Crystal, Space group, Theory, Result
HfO2, Pbcn, DFT (r2SCAN), Hf–O nearest-neighbor distance 2.04 Å
PbCuIrO₅, C2/c, DFT (r2SCAN), Cu–O nearest-neighbor distance 1.88 Å; Ir–O nearest-neighbor distance 1.88 Å; Pb–O nearest-neighbor distance 2.35 Å
SrFeF₄, C2/c, r²SCAN+U, Fe–F nearest-neighbor distance 2.00 Å; Sr–F nearest-neighbor distance 2.43 Å
Zr₃TiSb₂As₂, P3m1, DFT (r2SCAN), Ti–As nearest-neighbor distance 2.57 Å; Zr–As nearest-neighbor distance 2.68 Å; Ti–Sb nearest-neighbor distance 2.85 Å; Zr–Sb nearest-neighbor distance 2.96 Å
MnIn₂TeO₈, Cmmm, r²SCAN+U, Mn–O nearest-neighbor distance 1.85 Å; Te–O nearest-neighbor distance 1.91 Å; In–O nearest-neighbor distance 2.08 Å
K₄Sc₃PaTe₈, R3̄m, r²SCAN+rVV10, Sc–Te nearest-neighbor distance 2.98 Å; Pa–Te nearest-neighbor distance 3.09 Å; K–Te nearest-neighbor distance 3.38 Å
GeSbS, C2/m, r²SCAN+rVV10, Ge–S nearest-neighbor distance 2.23 Å; Ge–Sb nearest-neighbor distance 2.68 Å
Sc2TiZn3, P4/mmm, DFT (r2SCAN), Ti–Zn nearest-neighbor distance 2.75 Å; Sc–Zn nearest-neighbor distance 2.87 Å
PtRhTe3, R-3m, r²SCAN+rVV10, Pt–Te nearest-neighbor distance 2.60 Å; Rh–Te nearest-neighbor distance 2.64 Å
MgIn3Ga, P-1, DFT (r2SCAN), In–Ga nearest-neighbor distance 2.89 Å; Mg–Ga nearest-neighbor distance 2.94 Å; shortest In–In bond length 3.04 Å
Cs₂Rb₂PuO₆, C2/m, DFT (r2SCAN), Pu–O nearest-neighbor distance 1.96 Å; Rb–O nearest-neighbor distance 2.81 Å; Cs–O nearest-neighbor distance 2.94 Å
TaV2Mo, P4/mmm, DFT (r2SCAN), V–Mo nearest-neighbor distance 2.65 Å; Ta–V nearest-neighbor distance 2.74 Å